Simulation summary

ordered Hf0.25Zr0.75PI (space group P3m1, #156) / PBE+D3(BJ) / formation energy per atom -0.95 eV atom⁻¹
ordered AlP0.25Sb0.75 (space group Amm2, #38) / r2SCAN meta-GGA (remark: doubtful: it includes the strain energy of another functional's geometry) / formation energy per atom -0.31 eV atom⁻¹
InGaAl2S6 (space group Cm) / PET-OMAD-S (machine-learned potential) / formation energy per atom -0.84 eV atom⁻¹
silica (SiO2) (space group P6222, #180) / SevenNet-0 (machine-learned potential) / formation energy per atom -2.83 eV atom⁻¹; vs lab value: SiO2 (alpha, P3121): formation enthalpy = -3.1471 eV/atom (298 K)